Calculated properties

Compound; Symmetry; Case; Functional; Remark; Transverse orbital magnetoresistance Δρ/ρ (averaged over three axes, with field times mean free path at 100 T nm) [%]; Transverse orbital magnetoresistance Δρ/ρ (averaged over three axes, with field times mean free path at 1000 T nm) [%]; Longitudinal orbital magnetoresistance Δρ/ρ (averaged over three axes, with field times mean free path at 100 T nm) [%]; Longitudinal orbital magnetoresistance Δρ/ρ (averaged over three axes, with field times mean free path at 1000 T nm) [%]
orthorhombic LiLaGe₂; Pnma; relaxed using the r2SCAN functional, b the shortest axis and c the longest; PBEsol + Boltzmann transport with a constant mean free path; not checked against measurements; 2.5; 62; 0.84; 17
rhombohedral Zr₃Pd₄; R-3; at the r2SCAN equilibrium geometry; HSE06 + Boltzmann transport with a constant mean free path; not checked against measurements; 2.7; 60; 1.6; 32